Computed values

ordered KSbS0.5Te0.5Se [P1, #1] was studied in DFT (PBEsol), where its mean electron effective mass equals 0.18 m_e. BaSn2Te3 [P-1, #2] was studied in SG4 (remark: doubtful), where its mean electron effective mass equals 0.15 m_e. Within DFT (PBEsol), Pb3CdSeTe3 [Cm, #8] is found to have a mean electron effective mass of 0.17 m_e. Within GLLB-SC, Ga6P5Sb [Cm, #8] (remark: doubtful) is found to have a mean electron effective mass of 0.28 m_e. Zn2OSe [I-42d, #122] was studied in SG4, where its mean electron effective mass equals 0.08 m_e. Li2CaBr4 [C2/m] was studied in DFT (PBEsol), where its mean electron effective mass equals 0.36 m_e. Al2CO (aluminum monoxycarbide) [I-42d, #122] was studied in rVV10, where its mean electron effective mass equals 0.38 m_e. YLuO3 [R3c] was studied in HSEsol, where its mean electron effective mass equals 0.43 m_e. Ca3GeN3 [R-3] was studied in r2SCAN meta-GGA, where its mean electron effective mass equals 0.88 m_e. Within r²SCAN+D3(BJ)-ATM, an atomically thin sheet of ordered WSe1.5Te0.5 [P2/m, #10] (1 monolayer) is found to have a mean electron effective mass of 0.38 m_e. Within r2SCAN meta-GGA, ordered Hf0.75Zr0.25Se2 [P1, #1] is found to have a mean electron effective mass of 0.74 m_e. Within LAK, ordered ZnSnSi0.5Ge0.5O5 [C2, #5] is found to have a mean electron effective mass of 0.32 m_e. NaIrS2 [P-3m1, #164] was studied in HSEsol, where its mean electron effective mass equals 0.38 m_e. HfSSe [C2/m, #12] was studied in DFT-LDA, where its mean electron effective mass equals 0.51 m_e. Within HSE12s, LaBiO2Se [P21/m, #11] is found to have a mean electron effective mass of 0.76 m_e. SbTeBr [P3m1, #156] was studied in N12, where its mean electron effective mass equals 0.19 m_e.